Compound; Symmetry; System; Method; Remark; Result
amorphous In-Ga oxide (In:Ga = 2:1); -; "In atom (bonded to 6 O; 2.86 Å from the defect) at interstitial H (charge +1; as a hydroxyl; nearest metals Ga at 2.5 Å, Ga at 2.6 Å, Ga at 2.6 Å, In at 2.8 Å and In at 2.9 Å)"; HSE06 on r2SCAN geometries; "such values missed their lab check, which had only other elements; a learned potential made the glass"; QCC C_Q for In-115 219 MHz
N2 adsorbed on Al-terminated γ-TiAl(110); -; -; r2SCAN+rVV10//rev-vdW-DF2; "the same calculation in rev-vdW-DF2 missed its lab check on binding energies; the slab's lower magnetic state isn't used"; "ΔG_ads (harmonic approximation, 200 °C, 10 Pa) -0.03 eV; ΔG_ads (harmonic approximation, 300 °C, 10 Pa) 0.22 eV; ΔG_ads (harmonic approximation, 400 °C, 10 Pa) 0.47 eV"
isolated slab with 8 metal-atom layers built from bulk P42/nmc HfO₂ in the (100) orientation; -; 1 O removed from each face of the 37 Å² slab cell with 2 F added for each one, indexed using cell edges of 3.6, 3.6 and 5.2 Å; r2SCAN+rVV10; "not checked against measurements; it may have no barrier to the lower form; only metastable"; "surface excess stress parallel to the cell edge of length 5.16 Å (positive values indicate tension) 0.81 N/m; surface stress in the in-plane direction orthogonal to the 5.16 Å edge of the surface cell (positive values tensile) 1.99 N/m; magnitude of the surface shear stress along the 5.16 Å cell edge 0.96 N/m"
amorphous Al₂O₃ with 7.2×10¹⁴ OH/cm²; -; "reaction Mo(CO)6 → Mo(CO)5* + CO at a full inhibitor layer of CF3COOH (bound by CF3COOH + OH* → C2O2F3* + H2O; 3.6 per nm²), less one molecule per cell,, 10 Pa gas pressure, 1.11 nm² cell"; transition-state theory on ωB97M-V//r2SCAN+rVV10; "not checked against measurements; one patch of a glass that a learned potential made; the slab has a lower form; with estimated vibrations"; log k (base 10, k in s⁻¹) for the surface reaction from the adsorbed state at 250 °C -3.5
α-cristobalite SiO₂(101) surface with 2.4 OSi(CH3)3 and 2.4 OH groups per nm²; -; "surface C atom (bonded to 3 H, and to C of the adsorbate; 1.2 Å below the adsorbate-free surface's top heavy atom) beside reacted tBuCOOH (turned into C6H13O2 (with CH3 from the slab, on Si)), surface coverage 0.61 nm⁻²"; PBEsol ΔSCF on r2SCAN+rVV10 geometries; "its lab check passed, but had no case like this; one of several forms of this termination; other products may be lower"; C 1s binding energy (referenced to the vacuum level of the adsorbate-free surface, calibrated to one measured line) 289.49 eV
IrO(CH₂CHCH₂)* fragmentation step giving IrO* + CH₂CHCH₂* on an Ir(211) slab; -; -; RPBE//rev-vdW-DF2; this method puts whole depositions too far uphill; reaction energy at infinite separation of the adsorbed species -1.27 eV
diamond-cubic Ge; Fd-3m; Ag on Ge's site, with the pure elements as reservoirs; rev-vdW-DF2 with HSE06 band edges; "an unsure finite-size correction; not checked against measurements"; "formation energy ΔEf with the Fermi level at the center of the bandgap 1.64 eV; preferred defect charge q with the electron chemical potential at mid-gap -1 e"
Rh(PF₃)₃* → Rh(PF₃)₂* + PF₃* reaction on silicon-terminated MnP-type RhSi(011) (axes b < a < c); -; -; harmonic transition-state theory on rev-vdW-DF2; this method missed its lab check on barriers; "lg(k_fwd/s⁻¹) at 200 °C 5.0; lg(k_fwd/s⁻¹) at 300 °C 6.3; lg(k_fwd/s⁻¹) at 400 °C 7.2; log₁₀(k_−1/s⁻¹), reverse step, per site with θ = 1 for each reacting adsorbate, T = 300 °C 2.9"